Simulation summary

| crystal | space group | system | functional | result |
|---|---|---|---|---|
| Zn2MoO4(TeO3) | P21 | - | r2SCAN | E_f -1.69 eV per atom |
| wolframite-type MgMoO4 | - | (010) surface, terminated by 2 O, with Mg beneath, from the bulk band edges | r2SCAN | VBM depth below vacuum 7.06 eV |